With transition-state theory on r2SCAN+rVV10, we obtain for H2 adsorbed on a-SiO2 (4.1 OH/nm²) bearing O-Co(CO)2* formed by O-H* + CpCo(CO)2 → O-Co(CO)2* + CpH (surface cell area 1.45 nm²) (remark: not checked against measurements; one patch of a glass that a learned potential made; the precursor's own reaction is doubtful; the slab has a lower form) a log10 of the prefactor of molecular desorption in s⁻¹ (250 °C) of 11.8, a log10 of the rate constant of molecular desorption in s⁻¹ (150 °C) of 12.4, a log10 of the rate constant of molecular desorption in s⁻¹ (250 °C) of 12.3, a log10 of the rate constant of molecular desorption in s⁻¹ (350 °C) of 12.2 and a log10 of the rate constant of molecular desorption in s⁻¹ (450 °C) of 12.1. Calculations on the reaction O-H* + MoCl5 → O-MoCl4* + HCl at a full inhibitor layer of pinacolborane (bound by HBpin + H* → BC6H12O2* + H2; 2.7 per nm²), less one molecule per cell, on amorphous Al2O3 with 7.2 OH/nm² (surface cell area 1.11 nm²) with HSE06-D3(BJ)//r2SCAN+rVV10 (remark: not checked against measurements; one patch of a glass that a learned potential made; the slab has a lower form) yield a transition-state energy (relative to the separated reactants) of -0.42 eV, an activation barrier (from the adsorbed state) of 1.05 eV, a shift of the transition-state energy by the inhibitor (inhibited less uninhibited surface, each at its best site) of 1.03 eV, a reaction energy (from the separated reactants to the adsorbed products) of -1.35 eV and a reaction energy (from the separated reactants to the separated products) of -1.60 eV. Calculations on the reaction [C4H10O3P]* + Ru(tmm)(CO)3 → [C4H10O3P]Ru(tmm)(CO)2* + CO (Ru(tmm)(CO)3 = tricarbonyl(trimethylenemethane)ruthenium) at a full inhibitor layer of butylphosphonic acid (bound by BuPO3H2 + OH* → PC4H10O3* + H2O; 4.7 per nm²) on amorphous Ta2O5 with 4.7 OH/nm² (surface cell area 1.27 nm²) with r2SCAN+rVV10 (remark: not checked against measurements; a higher saddle may lie on the way; from a constrained structure, not a true saddle; one patch of a glass that a learned potential made; the slab has a lower form) yield a transition-state energy (relative to the separated reactants) of 2.26 eV and an activation barrier (from the adsorbed state) of 2.81 eV. With transition-state theory on rev-vdW-DF2//r2SCAN+rVV10, we obtain for the reaction Si-H* + MoCl5 → Si-Cl* + MoHCl4 on H/Si(110) (1 H on each first-layer Si) (A = 1.25 nm², P = 10 Pa) (remark: this method missed its lab check on sticking probabilities) a log10 of the rate constant of the reaction from the adsorbed state in s⁻¹ (250 °C) of 4.0. With transition-state theory on optB88-vdW//r2SCAN+rVV10, we obtain for the reaction HfCp(NMe2)3 → C11H22HfN3* + H* (by C-H scission; HfCp(NMe2)3 = (cyclopentadienyl)tris(dimethylamido)hafnium) at a full inhibitor layer of butyltrihydroxysilane (bound by Si(nBu)(OH)3 → SiC4H11O3* + ½ H2; 5.1 per nm²) on clean Ru(0001) surface (A = 1.57 nm², P = 10 Pa) (remark: not checked against measurements; from a constrained structure, not a true saddle; with estimated vibrations) a log10 of the rate constant of the reaction from the adsorbed state in s⁻¹ (250 °C) of -57.0. Calculations on MoOCl4 adsorbed on a full inhibitor layer of butanethiol (bound by BuSH → C4H9S* + ½ H2; 6.1 per nm²) on clean W(110) surface (A = 1.48 nm², P = 10 Pa) with transition-state theory on optB88-vdW//r2SCAN+rVV10 (remark: not checked against measurements; each molecule is taken to wait as the bound ion; the adsorbed precursor is ionized, so this holds only at about one per cell; with estimated vibrations) yield a log10 of the equilibrium fractional coverage by the intact molecule, ignoring reactions (400 °C) of -0.6. With transition-state theory on r2SCAN+rVV10, we obtain for the reaction Ru(CO)3(tmm·H)* + H2 → RuH(CO)3(tmm·H)* + H* (with that H on an atom that held the fragment) on TiN(111), with a full layer of O in the places of the next N, and H on one O in three, carrying the product of O-H* + Ru(tmm)(CO)3 → O-Ru(CO)3(tmm·H)* (0.93 nm² cell, gas at 10 Pa) (remark: not checked against measurements; from a constrained structure, not a true saddle; the precursor's own reaction is doubtful; the reference surface relaxed to a lower form; with estimated vibrations) a log10 of the rate constant of the reaction from the adsorbed state in s⁻¹ (250 °C) of 6.7. Calculations on the reaction [C6H5N]H* + MoO2Cl2 → [C6H5N]MoOCl2(OH)* at a full inhibitor layer of aniline (bound by aniline + OH* → C6H6N* + H2O; 3.6 per nm²) on OH-covered wurtzite CoO(0001) (5.7 bridging OH/nm²) as a model for the native oxide on Co (A = 1.40 nm², P = 10 Pa) with transition-state theory on optB88-vdW//r2SCAN+rVV10 (remark: not checked against measurements; an unconfirmed saddle; its electronic state is in doubt; this method nearly closes the oxide's gap; with estimated vibrations) yield a log10 of the rate constant of the reaction from the adsorbed state in s⁻¹ (400 °C) of -4.4. Calculations on (cyclopentadienyl)tris(dimethylamido)zirconium adsorbed on a full inhibitor layer of butanethiol (bound by BuSH + OH* → C4H9S* + H2O; 3.3 per nm²), less one molecule per cell, on amorphous HfO2 with 6.7 OH/nm² (surface cell area 1.19 nm²) with transition-state theory on rev-vdW-DF2//r2SCAN+rVV10 (remark: not checked against measurements; one patch of a glass that a learned potential made; with estimated vibrations) yield a Arrhenius activation energy of molecular desorption (250 °C) of 0.80 eV, a log10 of the rate constant of molecular desorption in s⁻¹ (150 °C) of 9.5, a log10 of the rate constant of molecular desorption in s⁻¹ (250 °C) of 11.3 and a log10 of the rate constant of molecular desorption in s⁻¹ (350 °C) of 12.6. Calculations on bis(ethylcyclopentadienyl)ruthenium adsorbed on a full inhibitor layer of aniline (bound by aniline + OH* → C6H6N* + H2O; 4.3 per nm²) on amorphous InGaZnO4 with 6.9 OH per nm² (1.16 nm² cell) with transition-state theory on HSE06-D3(BJ)//r2SCAN+rVV10 (remark: not checked against measurements; one patch of a glass that a learned potential made; the slab has a lower form; with estimated vibrations) yield a Arrhenius activation energy of molecular desorption (250 °C) of 0.70 eV, a log10 of the rate constant of molecular desorption in s⁻¹ (150 °C) of 9.8, a log10 of the rate constant of molecular desorption in s⁻¹ (250 °C) of 11.5 and a log10 of the rate constant of molecular desorption in s⁻¹ (350 °C) of 12.5. Calculations on the reaction MoF6 → MoF5* + F* on wurtzite ZnO(0001) surface hydroxylated with 5.6 OH/nm² at bridging sites (surface cell area 1.08 nm²) with r2SCAN+rVV10 (remark: not checked against measurements; other bonds change too; the polar slab has an unscreened field) yield a reaction energy (from the separated reactants to the adsorbed products) of -3.52 eV. Calculations on the reaction C11H19O2* + H2 → Hthd + H* at a full inhibitor layer of 2,2,6,6-tetramethyl-3,5-heptanedione (enol) (bound by Hthd → C11H19O2* + ½ H2; 1.3 per nm²) on bare Mo(110) (1.54 nm² cell) with rev-vdW-DF2//r2SCAN+rVV10 (remark: r2SCAN+rVV10 missed its lab check on layers' densities and losses; a bond of the adsorbed molecule is much longer than in the gas; a higher saddle may lie on the way) yield an activation barrier (from the adsorbed state) of 1.08 eV. With r2SCAN+rVV10, we obtain for the reaction Mo(NtBu)2(NMe2)* + H2 → MoH(NtBu)2* + HNMe2 (with further changes of bonds) on OH-terminated a-TiO2 (4.1 groups/nm²) following O–H* + Mo[NC(CH3)3]2[N(CH3)2]2(g) → O–Mo[NC(CH3)3]2[N(CH3)2]* + HN(CH3)2(g) (surface cell area 1.46 nm²) (remark: not checked against measurements; one patch of a glass that a learned potential made; other bonds change too; the precursor's own reaction is doubtful) an activation barrier (from the adsorbed state) of 0.47 eV, a transition-state energy (relative to the separated reactants) of 0.28 eV, a reaction energy (from the separated reactants to the adsorbed products) of -0.64 eV, a reaction energy (from the separated reactants to the separated products) of 0.47 eV and a desorption energy of the gaseous product of 1.11 eV. Calculations on the reaction Cl* + Si3H8 → H* + SiH(SiH3)2Cl on Si0.5Ge0.5(100)-2×1 surface with one chlorine atom bonded to each end of every dimer (surface cell area 1.22 nm²) with HSE06-D3(BJ)//r2SCAN+rVV10 (remark: not checked against measurements; one random arrangement of the alloy) yield a reaction energy (from the separated reactants to the adsorbed products) of -0.68 eV, a reaction energy (from the separated reactants to the separated products) of -0.16 eV and a desorption energy of the gaseous product of 0.52 eV. Calculations on tricarbonyl(trimethylenemethane)ruthenium adsorbed on a full inhibitor layer of trichloro(propyl)silane (bound by Si(nPr)Cl3 → SiC3H7Cl2* + Cl*; 2.0 per nm²), less one molecule per cell, on clean Cu(111) surface (surface cell area 1.48 nm²) with transition-state theory on r2SCAN+rVV10 (remark: not checked against measurements; with estimated vibrations) yield a log10 of the prefactor of molecular desorption in s⁻¹ (250 °C) of 18.1, a log10 of the rate constant of molecular desorption in s⁻¹ (150 °C) of 3.5, a log10 of the rate constant of molecular desorption in s⁻¹ (250 °C) of 6.3 and a log10 of the rate constant of molecular desorption in s⁻¹ (350 °C) of 8.2. Calculations on the reaction N-H* + Ru(EtCp)(dmpd) → N-Ru(dmpd)* + EtCpH (Ru(EtCp)(dmpd) = (2,4-dimethylpentadienyl)(ethylcyclopentadienyl)ruthenium) at a full inhibitor layer of acetic acid (bound by AcOH + NH2* → C2H3O2* + NH3; 4.3 per nm²) on a-Si3N4 slab terminated by NH2 (4.3 nm⁻²) and NH (4.3 nm⁻²) (A = 1.16 nm², P = 10 Pa) with transition-state theory on HSE06-D3(BJ)//r2SCAN+rVV10 (remark: not checked against measurements; a spectator ligand has slipped on or left its metal; its edge-sharing tetrahedra may be unusually reactive; one patch of a glass that a learned potential made; the slab has a lower form; with estimated vibrations) yield a log10 of the net rate per site in s⁻¹, ignoring competing reactions (150 °C) of -36.2, a log10 of the net rate per site in s⁻¹, ignoring competing reactions (250 °C) of -29.6 and a log10 of the net rate per site in s⁻¹, ignoring competing reactions (350 °C) of -25.2.